DFT results

Formula  Symmetry  Functional  Result
SrHfS3  P21/m  r2SCAN  distance to the next valence band 0.22 eV
AcRhPO  P4/nmm  r2SCAN  nearest neighbours (Rh–P) 2.36 Å; nearest neighbours (Ac–O) 2.45 Å